r2SCAN molecular dynamics gives the recoil ejection of HfCl from the surface of initially bare monoclinic HfO2(-111), then modified (O replaced by 2 Cl: 1.5 per nm²) (kick along the outward normal to the group HfCl as a whole with ligands that it shared with its neighbours, which has 6 Hf-O, 1 Hf-Cl and 1 Cl-Hf bonds to the surface and whose Hf lies 2.49 Å below the highest atom, 1.31 nm² cell at 0 K) (remark: not checked against measurements; the fragment may still share charge with the slab where its flight was stopped; it passes close to another atom; the threshold for a recoil of one of its atoms alone could be quite different) a threshold recoil energy for ejection of Hf as HfCl2O2 of 23.4 eV.